Calculations on a ferroelectric o-phase (Pca21) HfO2 (001) layer between two grounded Ta (110) contacts (abrupt single-domain model, 8 cation planes across the film, bcc Ta lattice-matched to the film by strain, cubic fluorite as the polarization reference) with r²SCAN+rVV10 (remark: this method missed its lab check; includes any change in the interface's bonding) yield a Φ_n(P away from electrode) − Φ_n(P toward electrode) of -0.69 eV and a λ_eff of -0.050 Å.